[BLYP] monoclinic LaScTa2O8 (P2) (remark: doubtful: it includes the strain energy of another functional's geometry): energy of mixing from LaTaO4 and ScTaO4 in the P2/c structure = 51.1 meV/atom